compound  case  functional  remark  ΔE‡ relative to the separated reactants [eV]  reaction energy to the fully separated products, referenced to the separated reactants [eV]  energy required to desorb the gaseous product [eV]
a-SiO$_{2}$ (4.1 OH/nm²) after the reaction O-H* + Mo(NMe2)4 → O-Mo(NMe2)3* + HNMe2  reaction Mo(NMe2)3* + H2 → MoH(NMe2)2* + HNMe2, A = 1.45 nm² per cell  r²SCAN+rVV10  not checked against measurements; a structure isn't fully relaxed; one patch of a glass that a learned potential made; the slab has a lower form  0.84  0.84  0.76